DFT results

Q: What does DFT (r2SCAN) give for an added hydrogen atom in amorphous W₂C (single supercell, highest TS on the easiest percolation path, d(W) = 1.76, 1.78, 2.08 Å) (remark: a learned potential made the glass)?
A: The lowest of three H normal-mode frequencies (imaginary), host fixed is 269 cm⁻¹, the middle of the three H normal-mode frequencies in a rigid host is 1366 cm⁻¹ and the highest of the three local vibrational mode (LVM) frequencies of H in the frozen host is 1934 cm⁻¹.